{"formula": "CoCuZnGa", "sg": "F-43m", "case": "(210)-oriented surface", "xc": "r²SCAN", "vacuum work function [eV]": 4.46}
{"formula": "BiBO3 (bismuth orthoborate)", "sg": "R-3", "case": "(3-1-21)-oriented surface", "xc": "r²SCAN", "remark": "perhaps lowered by a distortion", "E_surf [J/m^2]": 0.19}
{"formula": "Co8AlTi3TcSi16O51", "sg": "P1", "xc": "r2SCAN+U+rVV10", "remark": "the magnetic order is undecided", "highest magnetic moment on any atom [μB]": 2.57, "magnetic polarization J [T]": 0.18, "lowest energy among non-FM spin configurations, referenced to FM [meV per magnetic atom]": -9}
{"formula": "CuInS2 (copper indium sulfide)", "sg": "Cm", "case": "(010)-oriented surface", "xc": "r²SCAN", "remark": "on (010), next to In and S", "activation barrier Ea for dissociative adsorption of H2(g) calculated with the r2SCAN functional [eV]": 0.44, "DFT-r2SCAN reaction barrier for H2 dissociation from the adsorbed molecular precursor [eV]": 0.51, "H2 dissociation TS energy (r2SCAN) [eV]": 0.44, "energy of dissociatively adsorbed H2 with adjacent fragments, using the r²SCAN functional [eV]": -0.07}